DFT results

Q: What does DD-r2SCAN + one-dimensional multiphonon theory with HSE06 coupling give for Cl incorporated on the C sublattice complexed with vanadium incorporated on the Si sublattice in 4H-silicon carbide (in the hh configuration (C on h, Si on h), M = 2 μB (q = 0) and 3 μB (q = -1), metastable structure at q = 0) (remark: the spin is unsure; depends on the cell's size; from an extrapolated curve; such values missed their lab check badly, and real capture can be far faster)?
A: The electron capture cross section by direct multiphonon emission at 300 K for the defect in charge state 0 is 2.2e-14 cm².

Q: What does DD-r2SCAN + one-dimensional multiphonon theory with HSE06 coupling give for In on Si's site next to interstitial Fe in diamond cubic Si [Fd-3m] (net spin 4 μB at charge +1 and 3 μB at charge 0) (remark: from an extrapolated curve; such values missed their lab check badly, and real capture can be far faster)?
A: The σp(T = 300 K) for direct multiphonon capture of a hole at a defect of charge 0 is 6e-16 cm².

Task: estimate the HSE06 + one-dimensional multiphonon theory result for In_Ge–In_Ge in germanium (N↑ − N↓ equivalent to 1 μB at q = -1 and 0 μB at q = -2) (remark: the pair isn't bound at some charges; such values missed their lab check badly, and real capture can be far faster).
Answer: electron capture cross section by direct multiphonon emission at 300 K for the defect in charge state -1 6.4e-17 cm², electron capture cross section by direct multiphonon emission at 150 K for the defect in charge state -1 5.7e-17 cm², electron capture cross section by direct multiphonon emission at 450 K for the defect in charge state -1 6e-17 cm², nonradiative electron capture coefficient at 300 K, direct multiphonon emission, for a center initially in charge state -1 1.6e-09 cm³/s and activation energy of the electron capture cross-section near 300 K, charge state -1 0.00 eV

Task: estimate the HSE06 + one-dimensional multiphonon theory result for the point defect N_O in theta-alumina (O site in a shell of 3 Al, mean radius 1.79 Å, charge states +1 and 0 with net moments of 0 μB and 1 μB respectively) (remark: a lower electronic state was found; such values missed their lab check badly, and real capture can be far faster).
Answer: σp(T = 300 K) for direct multiphonon capture of a hole at a defect of charge 0 3e-16 cm², σp(T = 150 K) for direct multiphonon capture of a hole at a defect of charge 0 8.4e-17 cm², σp(T = 450 K) for direct multiphonon capture of a hole at a defect of charge 0 7.4e-16 cm², direct multiphonon rate coefficient for hole capture at T = 300 K into the defect with initial charge q = 0 1.3e-09 cm³/s and Ea(σp) near 300 K, q = 0 before capture 0.06 eV

Q: What does r2SCAN + one-dimensional multiphonon theory with HSE06 coupling give for C_O–H_i in HZO [No. 7] (on the O sublattice with 2 Hf and 1 Zr neighbours, average bond length 2.11 Å, total magnetization 1 μB for q = 0 and 0 μB for q = -1, in a metastable structure at q = -1) (remark: one charge is never the lowest (negative U); the host also self-traps holes; from an extrapolated curve; other routes probably dominate; depends on where the coupling is taken; such values missed their lab check badly, and real capture can be far faster)?
A: The σp(T = 300 K) for direct multiphonon capture of a hole at a defect of charge -1 is 1.3e-15 cm².

Q: What does r2SCAN + one-dimensional multiphonon theory with HSE06 coupling give for Ca_Ga–P_N in gallium nitride (N↑ − N↓ equivalent to 1 μB at q = 0 and 0 μB at q = -1) (remark: the pair isn't bound at some charges; other routes probably dominate; such values missed their lab check badly, and real capture can be far faster)?
A: The electron capture cross section by direct multiphonon emission at 300 K for the defect in charge state 0 is 1.5e-21 cm².

Q: What does HISS + one-dimensional multiphonon theory with HSE06 coupling give for the point defect Ag_Sn in rutile tin dioxide (N↑ − N↓ equivalent to 1 μB at q = 0 and 2 μB at q = -1) (remark: from an extrapolated curve; other routes probably dominate; such values missed their lab check badly, and real capture can be far faster)?
A: The σp(T = 300 K) for direct multiphonon capture of a hole at a defect of charge -1 is 2.2e-20 cm².

Q: What does HISS + one-dimensional multiphonon theory with HSE06 coupling give for Zn_In–V_In in cubic indium oxide (In sites: CN = 6 to O, d_avg = 2.18 Å, and CN = 6 to O, d_avg = 2.19 Å, M = 4 μB (q = +2), 3 μB (q = +1)) (remark: the same atoms are lower as another defect; the spin is unsure; from an extrapolated curve; other routes probably dominate; such values missed their lab check badly, and real capture can be far faster)?
A: The electron capture cross section by direct multiphonon emission at 300 K for the defect in charge state +2 is 1.7e-18 cm².

Q: What does HSE06 + one-dimensional multiphonon theory give for the point defect Bi_Ti in anatase titanium dioxide (N↑ − N↓ equivalent to 1 μB at q = 0 and 0 μB at q = -1) (remark: one charge is never the lowest (negative U); other routes probably dominate; depends on where the coupling is taken; such values missed their lab check badly, and real capture can be far faster)?
A: The electron capture cross section by direct multiphonon emission at 300 K for the defect in charge state 0 is 3.8e-19 cm², the electron capture cross section by direct multiphonon emission at 150 K for the defect in charge state 0 is 4.7e-19 cm², the electron capture cross section by direct multiphonon emission at 450 K for the defect in charge state 0 is 3.6e-19 cm², the nonradiative electron capture coefficient at 300 K, direct multiphonon emission, for a center initially in charge state 0 is 4.8e-12 cm³/s and the activation energy of the electron capture cross-section near 300 K, charge state 0 is 0.00 eV.

Q: What does HISS + one-dimensional multiphonon theory with HSE06 coupling give for the point defect N_O in zircon (ZrSiO4) (total magnetization (μB): 1 for q = +2, 0 for q = +1, metastable minimum for q = +2) (remark: one charge is never the lowest (negative U); the same atoms are lower as another defect; from an extrapolated curve; such values missed their lab check badly, and real capture can be far faster)?
A: The σp(T = 300 K) for direct multiphonon capture of a hole at a defect of charge +1 is 4.8e-18 cm².

Task: estimate the DD-r2SCAN + one-dimensional multiphonon theory with HSE06 coupling result for Al on Zn's site next to a vacancy of Zn in InGaZnO4 [P2/m] (with its cations ordered, net spin 1 μB at charge +2 and 0 μB at charge +1) (remark: one charge is never the lowest (negative U); from an extrapolated curve; such values missed their lab check badly, and real capture can be far faster).
Answer: σp(T = 300 K) for direct multiphonon capture of a hole at a defect of charge +1 2e-18 cm²

Task: estimate the DD-r2SCAN + one-dimensional multiphonon theory with HSE06 coupling result for P_Si–P_Si in β-silicon nitride (N↑ − N↓ equivalent to 0 μB at q = +2 and 1 μB at q = +1) (remark: one charge is never the lowest (negative U); the pair isn't bound at some charges; such values missed their lab check badly, and real capture can be far faster).
Answer: σp(T = 300 K) for direct multiphonon capture of a hole at a defect of charge +1 3.2e-23 cm²

Q: What does DD-r2SCAN + one-dimensional multiphonon theory with HSE06 coupling give for Cu on Zn's site next to a vacancy of Zn in wurtzite ZnO [P63mc] (net spin 4 μB at charge +1 and 3 μB at charge 0) (remark: the spin is unsure; a lower electronic state was found; the carrier changes its orbital on the way; from an extrapolated curve; other routes probably dominate; such values missed their lab check badly, and real capture can be far faster)?
A: The electron capture cross section by direct multiphonon emission at 300 K for the defect in charge state +1 is 2.9e-22 cm².

Q: What does HSE06 + one-dimensional multiphonon theory give for Bi on La's site in hexagonal La2O3 [P-3m1] (net spin 0 μB at charge 0 and 1 μB at charge -1, in a metastable form at charge 0) (remark: one charge is never the lowest (negative U); from an extrapolated curve; other routes probably dominate; such values missed their lab check badly, and real capture can be far faster)?
A: The electron capture cross section by direct multiphonon emission at 300 K for the defect in charge state 0 is 4e-17 cm², the electron capture cross section by direct multiphonon emission at 150 K for the defect in charge state 0 is 5.3e-17 cm², the electron capture cross section by direct multiphonon emission at 450 K for the defect in charge state 0 is 3.1e-17 cm², the nonradiative electron capture coefficient at 300 K, direct multiphonon emission, for a center initially in charge state 0 is 4.5e-10 cm³/s and the activation energy of the electron capture cross-section near 300 K, charge state 0 is -0.01 eV.

Task: estimate the DD-r2SCAN + one-dimensional multiphonon theory with HSE06 coupling result for the point defect Cu_In in indium phosphide (N↑ − N↓ equivalent to 1 μB at q = -1 and 0 μB at q = -2) (remark: from an extrapolated curve; other routes probably dominate; such values missed their lab check badly, and real capture can be far faster).
Answer: σp(T = 300 K) for direct multiphonon capture of a hole at a defect of charge -2 1.8e-22 cm²

Q: What does r2SCAN + one-dimensional multiphonon theory with HSE06 coupling give for Mg_Hf–H_i in m-hafnium oxide (total magnetization (μB): 1 for q = -2, 0 for q = -3, metastable minimum for q = -2) (remark: one charge is never the lowest (negative U); the pair isn't bound at some charges; one vibration describes it poorly; the host also self-traps holes; other routes probably dominate; such values missed their lab check badly, and real capture can be far faster)?
A: The σp(T = 300 K) for direct multiphonon capture of a hole at a defect of charge -3 is 1.8e-16 cm².